Within r2SCAN meta-GGA, a Zn atom (bonded to 5 O; 2.01 Å from the defect) at an O vacancy (charge +2; the missing O was bonded to 2 In and 2 Zn; nearest metals Zn at 2.0 Å, In at 2.2 Å, In at 2.5 Å, Zn at 2.6 Å and Ga at 3.1 Å) in am-InGaZnO4 (remark: not checked against measurements; a learned potential made the glass; includes a lasting rearrangement of the glass; without the cell's charged background, about 0.2 eV higher per unit of positive charge; with the core hole its sign may differ) is found to have a Zn 1s binding energy shift in the initial-state approximation, relative to the Zn mean in the pristine film of 0.43 eV and an initial-state chemical shift of the Zn 1s XPS binding energy from the same atom's defect-free value of 0.35 eV.